Relaxed structures from a DFT study of interstitial N at the coincidence interface of Si-terminated NiSi2(111) with N-terminated TiN(111)

They can include metastable forms and reference structures, such as a clean host or a free molecule. Learned potentials proposed many of the starting structures, and made any amorphous part.

A periodic cell (N49Ni36Si72Ti36), relaxed in r2SCAN with the first 45 atoms held:
193
Lattice="9.52 3.2978 0 -7.616 6.5957 0 -0.0159 -0.3525 24.9285" pbc="T T T"
Ti 0.306 1.656 19.233
Ti 2.287 3.661 19.218
Ti -0.454 4.377 19.205
Ti -3.348 4.911 19.335
Ti -6.318 5.461 19.349
Ti 3.211 0.944 19.36
Ti -2.504 2.222 19.355
Ti 8.033 2.756 19.421
Ti 5.094 3.204 19.421
Ti 4.212 5.913 19.357
Ti 1.45 6.527 19.365
Ti -1.447 7.036 19.392
N 1.895 2.041 20.399
N -0.888 2.814 20.391
N 1.159 4.834 20.39
N 4.813 1.485 20.456
N 6.697 3.858 20.46
N -1.688 5.34 20.525
N 0.177 7.631 20.457
N 0.099 0.089 20.561
N -3.789 3.319 20.61
N 3.753 4.257 20.557
N -4.71 5.871 20.609
N 3.059 7.093 20.62
Si -4.98 4.329 21.495
Si 1.004 1.163 21.707
Si -1.187 4.036 21.697
Si 2.369 4.491 21.696
Si 6.536 4.207 22.139
Si 0.58 7.601 22.135
Si -3.011 7.752 22.138
Ni -3.132 3.182 22.677
Ni -4.908 6.486 22.681
Ni 2.627 6.594 22.68
Ni 0.74 3.223 22.897
Ni 8.427 3.162 22.915
Ni 4.562 3.312 22.918
Ni -1.251 6.493 22.939
Si -1.142 2.089 23.432
Si 2.664 2.154 23.442
Si 0.696 5.419 23.445
Si 6.453 2.124 23.494
Si -3.08 5.336 23.52
Si 4.481 5.473 23.521
Si 2.723 8.744 23.526
Si -3.068 3.552 0.055
Si -4.905 6.831 0.06
Si 2.685 6.905 0.061
Si 0.784 3.557 0.177
Si 4.556 3.604 0.194
Si 8.445 3.57 0.193
Si -1.146 6.81 0.208
Ni 2.698 2.41 0.909
Ni -1.162 2.478 0.9
Ni 6.49 2.461 0.899
Ni 0.816 5.782 0.904
Ni 4.565 5.795 0.95
Ni -3.045 5.715 0.963
Ni 2.722 9.068 0.959
Si 0.77 1.378 1.674
Si 2.685 4.636 1.659
Si -4.935 4.66 1.721
Si -1.103 4.659 1.67
Si 6.48 4.667 1.664
Si -3.022 7.93 1.684
Si 0.796 7.965 1.668
Si 2.71 2.43 3.24
Si 6.51 2.446 3.241
Si -1.119 2.458 3.231
Si 0.812 5.747 3.23
Si -3.023 5.73 3.268
Si 4.609 5.764 3.252
Si 2.705 9.059 3.262
Ni 0.779 1.379 4.006
Ni -1.079 4.649 3.998
Ni 2.714 4.623 3.975
Ni 6.518 4.647 3.986
Ni -4.928 4.654 4.036
Ni -3.002 7.927 4.02
Ni 0.8 7.94 3.989
Si -2.997 3.545 4.756
Si 0.806 3.551 4.812
Si 4.642 3.551 4.774
Si 8.415 3.551 4.78
Si -1.092 6.82 4.797
Si 2.699 6.824 4.772
Si -4.951 6.86 4.795
Si 2.76 4.629 6.316
Si -4.941 4.659 6.343
Si 0.8 7.891 6.33
Si 0.709 1.407 6.442
Si -1.072 4.568 6.407
Si 6.604 4.674 6.397
Si -3.003 7.928 6.351
Ni 8.413 3.444 7.04
Ni -3.048 3.584 6.995
Ni 4.671 3.534 7.052
Ni 0.902 3.608 7.099
Ni -1.099 6.808 7.093
Ni 2.712 6.797 7.055
Ni -4.961 6.858 7.078
Si -3.036 5.773 7.822
Si 6.516 2.416 7.897
Si 2.775 2.457 7.851
Si 4.626 5.712 7.861
Si 0.795 5.751 7.942
Si 2.687 8.975 7.878
Ni -1.081 2.402 8.309
Si -2.967 3.598 9.251
Si 0.758 3.491 9.411
Si 8.369 3.46 9.372
Si 2.666 6.687 9.448
Si 4.691 3.53 9.494
Si -1.132 6.834 9.499
Si -5.055 6.943 9.463
Ni 6.548 2.39 10.149
Ni 2.812 2.463 10.096
Ni 4.733 5.721 10.13
Ni -3.092 5.866 10.061
Ni 0.498 1.415 10.184
Ni 0.655 5.703 10.24
Ni 2.604 8.845 10.162
Si -4.847 4.628 10.528
Si -1.354 2.599 10.716
N 1.798 4.087 10.7
Si -2.96 8.029 11.188
Si 0.533 7.781 11.285
Si 6.517 4.27 11.389
Si -1.437 4.978 11.354
Si 0.403 1.598 12.319
Si 2.151 3.922 12.316
Si -6.227 5.46 12.318
Si 4.285 6.029 12.269
N 4.771 1.553 12.984
N 3.696 4.468 13.012
N 0.191 7.665 13.045
N 0.235 0.006 13.143
N 1.884 2.303 13.062
N 6.679 3.847 13.11
N -1.771 5.33 13.055
N 3.064 7.143 13.105
N -0.771 2.557 13.248
N -4.812 5.97 13.243
N -3.859 3.171 13.26
N 1.091 4.851 13.295
Ti -3.111 6.499 14.135
Ti 6.407 2.094 14.174
Ti -2.18 3.714 14.217
Ti -0.221 5.992 14.188
Ti 3.624 2.636 14.307
Ti -1.289 0.985 14.36
Ti 5.466 4.813 14.398
Ti 1.611 8.194 14.387
Ti 1.717 0.519 14.525
Ti 0.651 3.27 14.498
Ti -4.949 4.354 14.499
Ti 2.593 5.505 14.507
N -1.503 7.073 15.476
N 3.32 1.025 15.57
N 0.375 1.575 15.629
N -2.487 2.11 15.58
N 7.978 2.669 15.577
N 5.15 3.184 15.565
N 2.325 3.778 15.608
N -0.587 4.358 15.557
N -3.363 4.879 15.559
N 1.318 6.57 15.598
N -6.277 5.453 15.651
N 4.199 5.973 15.657
Ti 4.842 1.563 16.806
Ti 2.014 2.135 16.838
Ti -0.892 2.66 16.821
Ti -3.75 3.209 16.845
Ti 6.714 3.755 16.847
Ti 1.034 4.919 16.824
Ti -1.828 5.431 16.755
Ti -4.631 5.977 16.844
Ti 0.104 7.644 16.835
Ti 0.081 -0.061 16.863
Ti 3.894 4.333 16.86
Ti 2.943 7.12 16.886
N 0.709 3.235 17.991
N -2.144 3.81 18.039
N 1.662 0.472 18.06
N -1.254 1.037 18.081
N 6.428 2.124 18.137
N 3.609 2.623 18.077
N -4.982 4.339 18.107
N 5.467 4.854 18.112
N 2.644 5.43 18.063
N -0.211 6.026 18.061
N -3.053 6.525 18.09
N 1.651 8.201 18.116

A periodic cell (N49Ni36Si72Ti36), relaxed in r2SCAN with the first 45 atoms held:
193
Lattice="9.52 3.2978 0 -7.616 6.5957 0 -0.0159 -0.3525 24.9285" pbc="T T T"
Ti 0.306 1.656 19.233
Ti 2.287 3.661 19.218
Ti -0.454 4.377 19.205
Ti -3.348 4.911 19.335
Ti -6.318 5.461 19.349
Ti 3.211 0.944 19.36
Ti -2.504 2.222 19.355
Ti 8.033 2.756 19.421
Ti 5.094 3.204 19.421
Ti 4.212 5.913 19.357
Ti 1.45 6.527 19.365
Ti -1.447 7.036 19.392
N 1.895 2.041 20.399
N -0.888 2.814 20.391
N 1.159 4.834 20.39
N 4.813 1.485 20.456
N 6.697 3.858 20.46
N -1.688 5.34 20.525
N 0.177 7.631 20.457
N 0.099 0.089 20.561
N -3.789 3.319 20.61
N 3.753 4.257 20.557
N -4.71 5.871 20.609
N 3.059 7.093 20.62
Si -4.98 4.329 21.495
Si 1.004 1.163 21.707
Si -1.187 4.036 21.697
Si 2.369 4.491 21.696
Si 6.536 4.207 22.139
Si 0.58 7.601 22.135
Si -3.011 7.752 22.138
Ni -3.132 3.182 22.677
Ni -4.908 6.486 22.681
Ni 2.627 6.594 22.68
Ni 0.74 3.223 22.897
Ni 8.427 3.162 22.915
Ni 4.562 3.312 22.918
Ni -1.251 6.493 22.939
Si -1.142 2.089 23.432
Si 2.664 2.154 23.442
Si 0.696 5.419 23.445
Si 6.453 2.124 23.494
Si -3.08 5.336 23.52
Si 4.481 5.473 23.521
Si 2.723 8.744 23.526
Si -3.079 3.562 0.053
Si -4.919 6.841 0.059
Si 2.667 6.908 0.062
Si 0.764 3.565 0.178
Si 4.542 3.627 0.195
Si 8.433 3.575 0.194
Si -1.171 6.822 0.211
Ni 2.682 2.426 0.905
Ni -1.18 2.484 0.9
Ni 6.468 2.479 0.904
Ni 0.785 5.786 0.907
Ni -3.07 5.726 0.966
Ni 4.553 5.823 0.956
Ni 2.713 9.069 0.962
Si 2.669 4.657 1.642
Si 0.754 1.385 1.663
Si -1.136 4.665 1.677
Si 6.459 4.686 1.676
Si -3.045 7.941 1.685
Si 0.776 7.974 1.657
Si -4.95 4.678 1.759
Si -1.152 2.473 3.234
Si 2.682 2.455 3.236
Si 6.475 2.469 3.247
Si 0.768 5.755 3.233
Si -3.062 5.751 3.279
Si 4.591 5.806 3.264
Si 2.684 9.067 3.267
Ni 2.698 4.662 3.943
Ni 0.753 1.389 3.98
Ni -1.143 4.656 4.013
Ni 6.485 4.678 4.005
Ni -3.041 7.947 4.018
Ni 0.761 7.949 3.964
Ni -4.948 4.688 4.106
Si -3.036 3.56 4.84
Si 0.781 3.577 4.751
Si 4.604 3.571 4.764
Si 8.387 3.564 4.753
Si -1.135 6.839 4.788
Si -4.99 6.909 4.844
Si 2.66 6.852 4.775
Si 2.737 4.678 6.286
Si 0.748 7.914 6.301
Si 0.662 1.451 6.432
Si -1.144 4.552 6.445
Si -4.972 4.715 6.427
Si 6.574 4.719 6.418
Si -3.055 7.958 6.361
Ni 8.374 3.455 7
Ni 4.637 3.562 7.032
Ni 0.879 3.658 6.983
Ni -3.118 3.593 7.132
Ni -1.153 6.821 7.074
Ni 2.654 6.848 7.06
Ni -5.011 6.954 7.143
Si 6.483 2.444 7.854
Si 2.695 2.565 7.923
Si 4.549 5.727 7.876
Si -3.097 5.818 7.851
Si 0.742 5.778 7.9
Si 2.638 9.039 7.894
Ni -1.06 2.458 8.135
Si 0.649 3.64 9.288
Si 8.364 3.6 9.321
Si 4.625 3.562 9.44
Si 2.473 6.876 9.439
Si -2.965 3.439 9.475
Si -1.239 6.886 9.46
Si -5.103 7.119 9.569
Ni 6.491 2.433 10.105
Ni 4.304 5.691 10.113
Ni -3.17 5.845 10.088
Ni 0.437 1.625 10.219
Ni 2.689 2.8 10.205
Ni 0.597 5.801 10.171
Ni 2.569 9.016 10.199
Si -4.968 4.606 10.467
N -2.574 2.392 10.877
Si 4.558 1.505 11.192
Si -1.025 2.952 11.341
Si 0.51 7.839 11.25
Si 6.328 4.175 11.404
Si -1.368 5.232 11.367
Si 2.334 3.776 12.213
Si 0.574 1.466 12.316
Si -6.177 5.418 12.34
Si 4.262 6.038 12.302
N 4.768 1.565 12.987
N 0.204 7.683 13.022
N -0.749 2.551 13.076
N 6.686 3.845 13.09
N 3.775 4.438 13.105
N -1.767 5.396 13.083
N 3.06 7.131 13.138
N 0.266 -0.041 13.169
N 1.943 2.201 13.168
N 1.167 4.773 13.152
N -3.87 3.183 13.278
N -4.792 5.957 13.279
Ti -3.082 6.511 14.15
Ti 6.433 2.091 14.183
Ti -0.177 5.976 14.154
Ti -1.278 0.983 14.335
Ti 3.644 2.626 14.35
Ti -2.195 3.759 14.267
Ti 0.69 3.279 14.429
Ti 5.472 4.822 14.4
Ti 1.618 8.175 14.385
Ti -4.94 4.346 14.524
Ti 2.59 5.46 14.473
Ti 1.737 0.508 14.565
N -0.568 4.352 15.528
N -1.483 7.066 15.473
N 3.333 1.017 15.599
N 0.364 1.583 15.6
N -2.471 2.115 15.569
N 7.986 2.677 15.562
N 5.167 3.185 15.576
N 2.32 3.769 15.601
N -3.357 4.881 15.578
N 1.329 6.559 15.584
N -6.277 5.44 15.668
N 4.198 5.964 15.666
Ti -1.811 5.433 16.747
Ti 4.847 1.56 16.831
Ti 2.002 2.133 16.836
Ti -0.88 2.662 16.803
Ti 6.719 3.762 16.844
Ti 1.026 4.914 16.805
Ti 0.107 7.647 16.822
Ti 0.074 -0.064 16.86
Ti -3.736 3.199 16.853
Ti 3.894 4.329 16.86
Ti -4.619 5.965 16.859
Ti 2.941 7.112 16.89
N 0.709 3.237 17.988
N -2.137 3.809 18.034
N 1.661 0.468 18.06
N -1.249 1.044 18.076
N 6.434 2.126 18.135
N 3.608 2.62 18.08
N -4.981 4.329 18.11
N 5.467 4.851 18.114
N 2.638 5.423 18.061
N -0.204 6.027 18.058
N -3.044 6.523 18.096
N 1.652 8.2 18.115

A periodic cell (N49Ni36Si72Ti36), relaxed in r2SCAN with the first 45 atoms held:
193
Lattice="9.52 3.2978 0 -7.616 6.5957 0 -0.0159 -0.3525 24.9285" pbc="T T T"
Ti 0.306 1.656 19.233
Ti 2.287 3.661 19.218
Ti -0.454 4.377 19.205
Ti -3.348 4.911 19.335
Ti -6.318 5.461 19.349
Ti 3.211 0.944 19.36
Ti -2.504 2.222 19.355
Ti 8.033 2.756 19.421
Ti 5.094 3.204 19.421
Ti 4.212 5.913 19.357
Ti 1.45 6.527 19.365
Ti -1.447 7.036 19.392
N 1.895 2.041 20.399
N -0.888 2.814 20.391
N 1.159 4.834 20.39
N 4.813 1.485 20.456
N 6.697 3.858 20.46
N -1.688 5.34 20.525
N 0.177 7.631 20.457
N 0.099 0.089 20.561
N -3.789 3.319 20.61
N 3.753 4.257 20.557
N -4.71 5.871 20.609
N 3.059 7.093 20.62
Si -4.98 4.329 21.495
Si 1.004 1.163 21.707
Si -1.187 4.036 21.697
Si 2.369 4.491 21.696
Si 6.536 4.207 22.139
Si 0.58 7.601 22.135
Si -3.011 7.752 22.138
Ni -3.132 3.182 22.677
Ni -4.908 6.486 22.681
Ni 2.627 6.594 22.68
Ni 0.74 3.223 22.897
Ni 8.427 3.162 22.915
Ni 4.562 3.312 22.918
Ni -1.251 6.493 22.939
Si -1.142 2.089 23.432
Si 2.664 2.154 23.442
Si 0.696 5.419 23.445
Si 6.453 2.124 23.494
Si -3.08 5.336 23.52
Si 4.481 5.473 23.521
Si 2.723 8.744 23.526
Si -3.082 3.577 0.054
Si -4.921 6.862 0.056
Si 2.672 6.928 0.057
Si 0.765 3.59 0.177
Si 4.542 3.64 0.195
Si 8.431 3.596 0.19
Si -1.169 6.841 0.208
Ni -1.18 2.506 0.895
Ni 2.678 2.45 0.908
Ni 6.475 2.496 0.898
Ni 0.796 5.817 0.9
Ni 2.71 9.095 0.95
Ni -3.073 5.748 0.961
Ni 4.55 5.837 0.952
Si 0.752 1.408 1.66
Si -4.959 4.7 1.741
Si -1.127 4.695 1.651
Si 2.667 4.681 1.653
Si 6.457 4.705 1.663
Si -3.043 7.97 1.673
Si 0.782 8.002 1.664
Si -1.153 2.513 3.224
Si 2.673 2.495 3.237
Si 6.478 2.508 3.238
Si 0.778 5.806 3.223
Si -3.071 5.793 3.266
Si 4.576 5.833 3.255
Si 2.674 9.111 3.252
Ni 0.741 1.424 3.981
Ni -1.127 4.714 3.964
Ni 2.684 4.698 3.969
Ni 6.476 4.712 3.986
Ni -3.04 7.997 4.002
Ni 0.769 8 3.983
Ni -4.974 4.723 4.077
Si -3.029 3.611 4.754
Si 0.764 3.612 4.758
Si 4.6 3.617 4.775
Si 8.373 3.615 4.768
Si -4.985 6.948 4.806
Si -1.133 6.887 4.768
Si 2.654 6.889 4.801
Si 2.708 4.709 6.312
Si -3.043 8.029 6.335
Si 0.762 7.98 6.32
Si 0.666 1.481 6.414
Si -1.126 4.656 6.36
Si -4.993 4.763 6.381
Si 6.562 4.766 6.392
Ni 8.363 3.534 7.029
Ni -3.084 3.683 6.997
Ni 0.822 3.669 7.012
Ni 4.625 3.619 7.057
Ni -1.136 6.891 7.051
Ni 2.651 6.876 7.124
Ni -4.982 7.005 7.098
Si 4.628 5.784 7.846
Si -3.078 5.878 7.805
Si 2.668 9.115 7.823
Si 6.47 2.499 7.883
Si 2.697 2.613 7.925
Si 0.733 5.79 7.904
Ni -1.129 2.502 8.317
Si -2.995 3.713 9.254
Si 0.698 3.657 9.324
Si 8.305 3.631 9.36
Si -1.26 6.931 9.4
Si 4.606 3.645 9.505
Si 2.688 6.717 9.472
Si -5.109 7.144 9.504
Ni -3.161 6.009 10.047
Ni 4.679 5.824 10.138
Ni 2.646 9.021 10.065
Ni 0.453 1.586 10.188
Ni 6.467 2.476 10.153
Ni 2.674 2.774 10.216
Ni 0.499 5.729 10.187
Si -4.868 4.748 10.491
Si -1.433 2.674 10.739
N 1.648 7.358 10.694
Si 4.54 1.55 11.211
Si -1.493 5.052 11.333
Si 6.497 4.312 11.423
Si 0.165 7.781 11.397
Si 2.304 3.768 12.22
Si 0.414 1.58 12.314
Si -6.143 5.443 12.349
Si 4.308 6.018 12.287
N 4.758 1.567 13.003
N 0.25 -0.042 13.094
N 1.899 2.209 13.147
N 6.686 3.837 13.127
N 3.768 4.45 13.071
N -1.773 5.338 13.058
N 3.099 7.141 13.121
N 0.121 7.647 13.108
N -0.765 2.535 13.235
N 1.155 4.782 13.162
N -3.838 3.171 13.268
N -4.769 5.961 13.287
Ti -3.08 6.5 14.149
Ti 6.392 2.098 14.231
Ti -2.157 3.705 14.215
Ti -0.191 5.935 14.182
Ti -1.282 0.974 14.365
Ti 3.622 2.634 14.351
Ti 0.684 3.261 14.448
Ti 5.464 4.814 14.414
Ti 1.625 8.176 14.383
Ti 1.727 0.521 14.523
Ti -4.932 4.341 14.529
Ti 2.59 5.473 14.455
N -0.574 4.344 15.54
N -1.491 7.055 15.486
N 3.323 1.011 15.589
N 0.377 1.567 15.626
N -2.475 2.104 15.584
N 7.99 2.659 15.58
N 5.157 3.181 15.588
N 2.324 3.774 15.604
N -3.349 4.87 15.571
N 1.328 6.556 15.582
N -6.278 5.439 15.653
N 4.198 5.963 15.66
Ti 4.841 1.554 16.831
Ti 2.008 2.127 16.841
Ti -0.878 2.663 16.811
Ti 1.036 4.911 16.805
Ti -1.824 5.424 16.758
Ti 0.105 7.633 16.825
Ti 0.084 -0.077 16.865
Ti -3.736 3.2 16.857
Ti 6.723 3.748 16.854
Ti 3.901 4.327 16.858
Ti -4.636 5.967 16.855
Ti 2.941 7.1 16.878
N 0.712 3.236 17.991
N -2.14 3.806 18.04
N 1.659 0.468 18.062
N -1.247 1.036 18.078
N 6.432 2.119 18.138
N 3.607 2.619 18.082
N -4.984 4.328 18.106
N 5.469 4.849 18.116
N 2.642 5.423 18.063
N -0.204 6.019 18.058
N -3.05 6.52 18.094
N 1.654 8.193 18.113

A periodic cell (N49Ni36Si72Ti36), relaxed in r2SCAN with the first 45 atoms held:
193
Lattice="9.52 3.2978 0 -7.616 6.5957 0 -0.0159 -0.3525 24.9285" pbc="T T T"
Ti 0.306 1.656 19.233
Ti 2.287 3.661 19.218
Ti -0.454 4.377 19.205
Ti -3.348 4.911 19.335
Ti -6.318 5.461 19.349
Ti 3.211 0.944 19.36
Ti -2.504 2.222 19.355
Ti 8.033 2.756 19.421
Ti 5.094 3.204 19.421
Ti 4.212 5.913 19.357
Ti 1.45 6.527 19.365
Ti -1.447 7.036 19.392
N 1.895 2.041 20.399
N -0.888 2.814 20.391
N 1.159 4.834 20.39
N 4.813 1.485 20.456
N 6.697 3.858 20.46
N -1.688 5.34 20.525
N 0.177 7.631 20.457
N 0.099 0.089 20.561
N -3.789 3.319 20.61
N 3.753 4.257 20.557
N -4.71 5.871 20.609
N 3.059 7.093 20.62
Si -4.98 4.329 21.495
Si 1.004 1.163 21.707
Si -1.187 4.036 21.697
Si 2.369 4.491 21.696
Si 6.536 4.207 22.139
Si 0.58 7.601 22.135
Si -3.011 7.752 22.138
Ni -3.132 3.182 22.677
Ni -4.908 6.486 22.681
Ni 2.627 6.594 22.68
Ni 0.74 3.223 22.897
Ni 8.427 3.162 22.915
Ni 4.562 3.312 22.918
Ni -1.251 6.493 22.939
Si -1.142 2.089 23.432
Si 2.664 2.154 23.442
Si 0.696 5.419 23.445
Si 6.453 2.124 23.494
Si -3.08 5.336 23.52
Si 4.481 5.473 23.521
Si 2.723 8.744 23.526
Si -3.098 3.557 0.055
Si -4.938 6.839 0.058
Si 2.654 6.908 0.058
Si 0.747 3.564 0.178
Si 4.521 3.616 0.196
Si 8.409 3.573 0.192
Si -1.189 6.816 0.208
Ni 2.657 2.419 0.912
Ni -1.197 2.482 0.901
Ni 6.448 2.466 0.898
Ni 0.772 5.791 0.901
Ni -3.094 5.722 0.959
Ni 4.528 5.813 0.956
Ni 2.684 9.07 0.955
Si 2.642 4.649 1.647
Si 0.729 1.378 1.673
Si -4.982 4.675 1.742
Si -1.154 4.668 1.659
Si 6.436 4.674 1.66
Si -3.068 7.936 1.687
Si 0.754 7.974 1.667
Si 2.639 2.44 3.243
Si -1.184 2.466 3.231
Si 6.441 2.457 3.241
Si 0.738 5.758 3.226
Si -3.106 5.745 3.267
Si 4.541 5.789 3.259
Si 2.634 9.066 3.26
Ni 0.709 1.374 4.005
Ni 2.646 4.641 3.954
Ni -1.169 4.666 3.978
Ni 6.446 4.659 3.976
Ni -3.077 7.937 4.022
Ni 0.727 7.949 3.987
Ni -5.008 4.684 4.076
Si -3.074 3.552 4.751
Si 0.724 3.564 4.762
Si 4.563 3.565 4.759
Si 8.333 3.56 4.783
Si -1.171 6.831 4.8
Si 2.617 6.833 4.781
Si -5.029 6.893 4.848
Si 2.64 4.639 6.294
Si 0.695 7.903 6.325
Si -1.2 4.586 6.382
Si -5.057 4.699 6.385
Si 6.494 4.687 6.386
Si -3.11 7.953 6.359
Si 0.596 1.415 6.455
Ni 8.287 3.451 7.048
Ni -3.166 3.588 6.99
Ni 0.753 3.619 7.016
Ni 4.554 3.557 7.023
Ni -1.198 6.818 7.101
Ni 2.596 6.794 7.074
Ni -5.057 6.92 7.172
Si -3.135 5.769 7.795
Si 6.383 2.431 7.89
Si 2.623 2.554 7.91
Si 0.689 5.742 7.936
Si 4.516 5.723 7.853
Si 2.55 8.974 7.866
Ni -1.198 2.434 8.302
Si -3.071 3.628 9.242
Si 0.596 3.611 9.323
Si 8.243 3.513 9.386
Si 4.527 3.6 9.432
Si 2.511 6.717 9.484
Si -1.214 6.846 9.497
Si -5.35 7.093 9.526
Ni -3.188 5.823 10.026
Ni 4.601 5.736 10.128
Ni 0.326 1.555 10.177
Ni 6.399 2.417 10.16
Ni 2.543 2.809 10.187
Ni 0.563 5.698 10.226
Ni 2.486 8.921 10.167
Si -5.007 4.619 10.448
Si -1.509 2.647 10.754
N -4.208 7.421 10.754
Si 0.518 7.801 11.247
Si -1.444 4.997 11.328
Si 4.735 1.631 11.377
Si 6.441 4.284 11.425
Si 2.289 3.816 12.216
Si 0.423 1.599 12.307
Si -6.18 5.458 12.326
Si 4.309 6.03 12.285
N -1.778 5.357 13.032
N 0.203 7.684 13.025
N 0.268 -0.001 13.133
N 4.813 1.59 13.092
N 1.913 2.234 13.132
N 6.692 3.84 13.129
N 3.769 4.455 13.077
N 3.084 7.14 13.108
N -0.758 2.557 13.229
N 1.152 4.809 13.167
N -3.838 3.175 13.266
N -4.779 5.954 13.278
Ti -0.181 5.977 14.133
Ti 6.458 2.096 14.221
Ti -2.152 3.715 14.211
Ti -3.088 6.478 14.163
Ti -1.257 0.992 14.365
Ti 3.614 2.655 14.369
Ti 0.685 3.282 14.442
Ti 5.481 4.814 14.41
Ti 1.633 8.188 14.377
Ti 1.738 0.529 14.525
Ti -4.94 4.345 14.518
Ti 2.598 5.485 14.463
N -0.57 4.359 15.531
N -1.48 7.064 15.476
N 3.332 1.019 15.592
N 0.385 1.581 15.625
N -2.47 2.114 15.58
N 7.999 2.672 15.58
N 5.168 3.186 15.588
N 2.328 3.782 15.605
N -3.349 4.876 15.565
N 1.33 6.563 15.578
N -6.268 5.447 15.655
N 4.203 5.967 15.66
Ti 4.85 1.561 16.827
Ti 2.012 2.131 16.84
Ti -0.879 2.666 16.812
Ti -3.733 3.214 16.849
Ti 1.038 4.912 16.802
Ti -1.812 5.432 16.752
Ti 0.111 7.639 16.825
Ti 0.082 -0.075 16.86
Ti 6.726 3.761 16.857
Ti 3.9 4.341 16.865
Ti -4.628 5.977 16.854
Ti 2.948 7.111 16.883
N 0.713 3.239 17.99
N -2.136 3.81 18.037
N 1.662 0.471 18.062
N -1.245 1.041 18.078
N 6.436 2.123 18.137
N 3.61 2.624 18.08
N -4.982 4.334 18.107
N 5.472 4.856 18.113
N 2.642 5.429 18.063
N -0.202 6.023 18.057
N -3.047 6.523 18.093
N 1.657 8.197 18.115
